Computed values

We ran HSE06-D3(BJ)//r2SCAN+rVV10 on the etch step (*O)3SiF + HF(g) + H2O(g) → (*O)2SiF2 + *OH + H2O(g) (HF breaking the Si-O back bond, with H2O as the proton's relay) on amorphous SiO2 with 1.4 free OH per nm² (at the Si that starts bonded to F at 1.58, O at 1.62, O at 1.64 and O at 1.66 Å, whose 1.66 Å bond breaks, 1.45 nm² cell) (remark: r2SCAN+rVV10 missed its lab check on barriers; one patch of a glass that a learned potential made; one site of one small amorphous model; the surface is metastable, as it has a lower form) and found that its ΔE‡ measured from the separated reactants is -0.56 eV and its E(TS) − E(adsorbed products) is 1.80 eV.